First-principles data

optPBE-vdW gives KLiO6Ta2 (Fm-3m, No. 225) (remark: doubtful: the cell and its end members may not have kept one structure) a mixing enthalpy with respect to Pm-3m KTaO3 and Pm-3m LiTaO3 of 5.246 meV atom⁻¹.